First-principles data

GGA-PBEsol predicts that CdHg3SeTe3 (R3m) (remark: without LO-TO splitting) has a top zone-centre optical mode of 168 cm^-1. r2SCAN+D3(BJ) predicts that AsF3 (Cmcm) (remark: without LO-TO splitting) has a top zone-centre optical mode of 664 cm^-1. HSE12s gives Rb4H4TeSSe2 (Cm) (remark: without LO-TO splitting) a top zone-centre optical mode of 2701 cm^-1. GGA-PBEsol gives NbWAl (I4mm) (remark: without LO-TO splitting) a top zone-centre optical mode of 341 cm^-1. HSE predicts that hexagonal MnCoGe (remark: without LO-TO splitting) has a top zone-centre optical mode of 267 cm^-1. rVV10 predicts that TiSnS4 (P3m1) ((0001) plane strained biaxially by -1%) (remark: without LO-TO splitting) has a top zone-centre optical mode of 357 cm^-1. HSE gives ε-Ti2N (P4_2/mnm) ((110) plane strained biaxially by -2%) (remark: without LO-TO splitting) a top zone-centre optical mode of 715 cm^-1. GGA-PBEsol predicts that NaZn2GaO4 (I-42m) ((110) plane strained biaxially by +2%) (remark: without LO-TO splitting) has a top zone-centre optical mode of 620 cm^-1. PET-OMAD-S (machine-learned potential) gives Ag2ZnAsS4 (I-42m) (remark: without LO-TO splitting) a top zone-centre optical mode of 299 cm^-1. GGA-PBEsol predicts that B6P2AsSb3 (P3m1) (-1.6% biaxial strain in the (10-10) plane) (remark: without LO-TO splitting) has a top zone-centre optical mode of 776 cm^-1. r²SCAN gives CoAu2In2 (P3m1) (remark: without LO-TO splitting) a top zone-centre optical mode of 198 cm^-1. DFT-LDA gives ω-Ti (+1.5% uniaxial strain parallel to [0001]) (remark: without LO-TO splitting) a top zone-centre optical mode of 215 cm^-1.